Calculated properties

crystal & symmetry & system & theory & remark & result \\
\hline
P₄Sn₃ & P-43m & on the lattice of Ge3P4 & GGA-PBEsol & - & Poisson's ratio from the Hill-averaged bulk and shear moduli 0.332; speed of sound (longitudinal, polycrystalline) 4.808 km/s; S-wave velocity of the polycrystalline material 2.410 km/s; θD^el 298.0 K \\
AgAlBaF₆ & P312 & - & r²SCAN & - & mean atomic volume 16.2 Å³/atom \\
N₄Ru₃Zr & Cmmm & at 3 GPa & r²SCAN & - & longest Ru–X distance (X = first-shell neighbor) 2.183 Å; ΔV/V0 -0.954 % \\
CuPt₆Zr & P4/mmm & - & EAM (force field) & - & C44 47.52 GPa; Poisson's ratio from the Hill-averaged bulk and shear moduli 0.409; speed of sound (longitudinal, polycrystalline) 3.769 km/s; S-wave velocity of the polycrystalline material 1.479 km/s; θD^el 200.3 K \\
C₁₀H₁₀O₄Te₂ & P-1 & at 1 GPa & DD-r²SCANH & - & calculated minimum direct band gap 4.689 eV \\
CsHBr2 & I4/mcm & - & GGA-PBEsol & - & wavenumber of the lowest-lying optical phonon at the Brillouin zone centre (negative if imaginary) 25.54 1/cm; mean electronic dielectric constant ε∞ 2.878; directionally averaged long-wavelength refractive index 1.697; birefringence (ne − no) -0.151 \\
CoRu₂W & Pmm2 & on the lattice of NbRu2Co & r²SCAN+rVV10 & - & DOS within ~0.2 eV of EF 0.777 states/eV per atom \\
Cu₅S₇Sn₂ & C2 & - & LAK & - & DOS within ~0.4 eV of EF 0.395 states/eV per atom \\
AuCoRu₆ & Pm-3 & - & r²SCAN & - & mean atomic volume 14.1 Å³/atom \\
IrKS₂ & P-3m1 & - & r²SCAN & - & mean atomic volume 20.3 Å³/atom \\
As₂Co₂Zr & P-3m1 & - & GGA-PBEsol & doubtful: the average over energy may be far from the value at the Fermi level itself, and can even change the other way & DOS within ~0.2 eV of EF 0.866 states/eV per atom \\
C₂H₂BClF₃N & P-1 & at 1.5 GPa & rVV10 & doubtful & average electron effective mass 6.10 m_0 \\